Computed values

With SevenNet-0+D3(BJ) (machine-learned potential), we obtain for ordered AlP0.625As0.375 in Pm, monoclinic a heat of formation of -0.53 eV per atom.
Calculations on BaCaFe2O6 in P4/mmm with PBE yield a heat of formation of -1.92 eV per atom.
With PBEsol, we obtain for Na2Rb2PBr in P4mm, tetragonal (remark: doubtful: it includes the strain energy of another functional's geometry) a heat of formation of -0.76 eV per atom.
Calculations on ordered PdGe0.5Si0.5 in P4/mmm, tetragonal with PET-OMat-S (machine-learned potential) yield a heat of formation of -0.32 eV per atom.
With revPBE, we obtain for Ni4CoSi10 in R-3m, rhombohedral a heat of formation of -0.33 eV per atom.
Calculations on In2TeSe in P3m1 with r2SCAN+D3(BJ) yield a heat of formation of -0.54 eV per atom.
Calculations on rock-salt GeS in Fm-3m with PBEsol yield a heat of formation of -0.27 eV per atom. In experiments on GeS (Pnma), the formation enthalpy is -0.358 eV/atom (298 K).
Calculations on L11 CuNi with r2SCAN yield a heat of formation of 0.04 eV per atom.